Computed values

| Crystal | Space group | System | measured | Functional | Result |
|---|---|---|---|---|---|
| Bi<sub>2</sub>GeTe<sub>4</sub> | R-3m, #166 | - | density = 7.54 g/cm³ (hexagonal, experimental density) | r2SCAN+rVV10 | ρ 7.31 g/cm3; crystal binding energy relative to isolated atoms 2.93 eV atom⁻¹ |
| GdYb<sub>2</sub>Mg<sub>2</sub> | I4/mmm, #139 | - | - | PBE | ρ 6.08 g/cm3; energy relative to competing phases 15 meV per atom; crystal binding energy relative to isolated atoms 2.08 eV atom⁻¹; N(E<sub>F</sub>) 1.28 per eV per atom |
| Cs<sub>2</sub>MnP<sub>2</sub>O<sub>7</sub> | Cm, #8 | - | - | r2SCAN+U | max. atomic moment 4.18 Bohr magnetons; net magnetization 0.00 T; energy by which FM order is favored over the best competing order -3 meV per magnetic atom |
| NiO<sub>2</sub> | Pnnm, #58 | - | - | PBE | bulk modulus K 202 GPa |
| K<sub>3</sub>O(NO<sub>3</sub>) | R3m, #160 | - | - | r2SCAN+rVV10 | E<sub>form</sub> -1.15 eV atom⁻¹ |
| Mn<sub>4</sub>Ni<sub>2</sub>In | P4/mmm, #123 | - | - | r2SCAN | computed E<sub>g</sub> 0.00 eV |
| SrLaScO4 | Aem2 | no spin | - | PBE | ρ 5.31 g/cm3; crystal binding energy relative to isolated atoms 6.48 eV atom⁻¹ |
| MnF<sub>4</sub> | I4<sub>1</sub>md, #109 | - | - | r2SCAN+U | current spin polarization P (maximized over direction) 0.0 %; maximum altermagnetic splitting ΔE<sub>max</sub> 0.00 eV; average altermagnetic (AM) splitting of opposite-spin bands 0.000 eV; stabilization energy of the best altermagnetic state over the best non-altermagnetic state -6.6 meV per magnetic atom |
| Pd<sub>5</sub>TlAl<sub>2</sub> | P4/mmm, #123 | - | - | r2SCAN | magnetic moment 0.00 μB per atom |
| CaCo<sub>12</sub>B<sub>6</sub> | R-3m, #166 | - | - | r2SCAN | mean atomic volume 9.8 Å3/atom |
| KMnVO<sub>4</sub> | I-4, #82 | - | - | r2SCAN+U | magnetic moment 0.00 μB per atom |
| YbFe4Al8 | I4/mmm | - | - | r2SCAN | E<sub>form</sub> -0.35 eV atom⁻¹ |